Calculated properties

When a neutral Mg antisite on the Ni site in MgNiF5 (C2/c, no. 15) (supercell size: 28 atoms) is calculated with CAM-B3LYP (remark: not the ground state), the total spin moment per cell is 2 μ_B. We ran optB88-vdW on In-site Au (site 2 of 2) in gamma-indium monoselenide (with 25% gold) and found that its total spin moment per cell is 0.039 μ_B and its highest spin magnetic moment among all atomic sites is 0.017 μ_B. When vanadium-site Re in scheelite-type scandium vanadate (I41/a, no. 88) (on 1 of 8 sublattice sites) is calculated with PBEsol (remark: doubtful: the moment doesn't fit the electron count, so bands are partly filled on this k-mesh), the total spin moment per cell is 0.782 μ_B and the highest spin magnetic moment among all atomic sites is 0.263 μ_B. When a neutral Cd antisite on the Si site in thenardite-type cadmium orthosilicate (supercell size: 28 atoms) is calculated with r2SCAN, the total spin moment per cell is 2 μ_B and the highest spin magnetic moment among all atomic sites is 0.323 μ_B. When Sb substituting for Te (6-fold site) in BaCaMnTe3 (Cmcm) (1 in 18) is calculated with r2SCAN+rVV10 (remark: not the ground state), the total spin moment per cell is 29 μ_B and the highest spin magnetic moment among all atomic sites is 4.448 μ_B. When a neutral P vacancy (site 1 of 3) in ordered InP0.75Sb0.25 (P1, no. 1) (supercell size: 32 atoms) is calculated with PBEsol (remark: doubtful: the moment doesn't fit the electron count, so bands are partly filled on this k-mesh), the total spin moment per cell is 0.512 μ_B and the highest spin magnetic moment among all atomic sites is 0.045 μ_B. When Bi substituting for Mg (site 1 of 3) in Mg3CdZn2S6 (Cm) (1 in 9) is calculated with rMS-RPBEl, the total spin moment per cell is 0.998 μ_B and the highest spin magnetic moment among all atomic sites is 0.334 μ_B. When Sb substituting for Mg in Mg6SiO8 (Fm-3m) (1 in 12) is calculated with r2SCAN+D4 (remark: doubtful: the moment doesn't fit the electron count, so bands are partly filled on this k-mesh), the total spin moment per cell is 0.625 μ_B and the highest spin magnetic moment among all atomic sites is 0.124 μ_B. We ran PBEsol on Pb substituting for In (next to 1 As and 3 P) in In2Ga4PAs5 (P3m1) (12.5% Pb) (remark: doubtful) and found that its total spin moment per cell is 0.333 μ_B and its highest spin magnetic moment among all atomic sites is 0.036 μ_B. When a neutral Se-on-Pb antisite (next to 6 Se) in Pb2SSe (Pmmm) (24-atom cell) is calculated with HSE03 (remark: doubtful), the total spin moment per cell is 0.500 μ_B and the highest spin magnetic moment among all atomic sites is 0.186 μ_B. When a neutral Ti vacancy in CaMg2Ti2O7 (Imm2, no. 44) (supercell size: 24 atoms) is calculated with HLE16, the total spin moment per cell is 4 μ_B and the highest spin magnetic moment among all atomic sites is 0.900 μ_B. When W-site Nb (next to 6 Te) in ordered WS0.5Te1.5 (P-3m1, no. 164) (with 25% niobium) is calculated with PBEsol (remark: doubtful: the moment doesn't fit the electron count, so bands are partly filled on this k-mesh), the total spin moment per cell is 0.651 μ_B and the highest spin magnetic moment among all atomic sites is 0.444 μ_B. When Hg substituting for Na in CsKNa2Te2 (C2/m) (1 in 8) is calculated with r2SCAN (remark: doubtful: the moment doesn't fit the electron count, so bands are partly filled on this k-mesh), the total spin moment per cell is 0.777 μ_B and the highest spin magnetic moment among all atomic sites is 0.142 μ_B. When a neutral O vacancy in MnPbTeO6 (P312, no. 149) (supercell size: 27 atoms) is calculated with PBEsol (remark: not the ground state), the total spin moment per cell is 9 μ_B and the highest spin magnetic moment among all atomic sites is 2.445 μ_B. We ran r2SCAN on P substituting for S (next to 1 Mg and 3 Zn) in MgZn2S3 (Pmn21) (1 in 12) (remark: doubtful: the moment doesn't fit the electron count, so bands are partly filled on this k-mesh) and found that its total spin moment per cell is 0.778 μ_B and its highest spin magnetic moment among all atomic sites is 0.265 μ_B. We ran r2SCAN+D3(BJ) on N-site S (site 2 of 3) in Al2B4N5P (P1, no. 1) (on 1 of 15 sublattice sites) and found that its total spin moment per cell is 1 μ_B and its highest spin magnetic moment among all atomic sites is 0.232 μ_B.